## Si, Bi$_{\mathrm{Si}}$ center, M$_{tot}$ = 0 μ_B at q = +1, M$_{tot}$ = 1 μ_B at q = 0
DD-r2SCAN results
remark: depends on the cell's size; such values missed their lab check
reorganization energy in charge state +1, from the optimized geometry of charge state 0: 0.02 eV
S (q = +1, from the q = 0 geometry): 0.38
effective mode energy in charge state +1, one-dimensional +1/0 configuration coordinate: 40 meV
reorganization energy in charge state 0, from the optimized geometry of charge state +1: 0.01 eV
S (q = 0, from the q = +1 geometry): 0.36
effective mode energy in charge state 0, one-dimensional +1/0 configuration coordinate: 38 meV

## monoclinic HfO$_{2}$ (space group P2$_{1}$/c), As$_{\mathrm{Hf}}$ center, M$_{tot}$ = 1 μ_B at q = -2, M$_{tot}$ = 0 μ_B at q = -3
DD-r2SCAN results
remark: one charge is never the lowest (negative U); the same atoms are lower as another defect; such values missed their lab check
reorganization energy in charge state -2, from the optimized geometry of charge state -3: 1.30 eV
S (q = -2, from the q = -3 geometry): 44
effective mode energy in charge state -2, one-dimensional -2/-3 configuration coordinate: 25 meV
reorganization energy in charge state -3, from the optimized geometry of charge state -2: 1.27 eV
S (q = -3, from the q = -2 geometry): 39
effective mode energy in charge state -3, one-dimensional -2/-3 configuration coordinate: 28 meV